DFT results

PBEsol ΔSCF on r2SCAN+rVV10 geometries run on hydroxylated wurtzite ZnO(0001) (5.6 bridging OH/nm²), surface Zn atom (bonded to 4 O; 1.3 Å below the adsorbate-free surface's top heavy atom; one of 2 alike) beside the adsorbed product of the step O-ZnEt* + O3 → O-Zn(OOOEt)* (earlier: ZnEt2 binds at O-H and loses Et as C2H6), surface coverage 0.92 nm⁻² (remark: its lab check passed, but had no case like this; the slab has an unscreened polarization field; the slab's own field lowers the top's lines by roughly 0.2 eV against the substrate's; the product may have lower forms) finished: EB(Zn 2p3/2) − EB(substrate Zn 2p3/2) = 0.28 eV
HSE06 ΔSCF on r2SCAN+rVV10 geometries run on a-InGaZnO4 (6.9 OH/nm²), Zn atom (in HOZn; bonded to O, and to 3 O of the surface) of the adsorbed product of the step O-ZnEt* + H2O → O-Zn(OH)* + C2H6 (earlier: ZnEt2 binds at O-H and loses Et as C2H6), surface coverage 0.86 nm⁻² (remark: not checked against measurements; one small patch, and a learned potential made the glass; the surface is metastable, as it has a lower form; the product may have lower forms) finished: core-level Zn 2p3/2 binding-energy shift (relative to Zn bonded to 2 C in gaseous ZnEt2) = -1.43 eV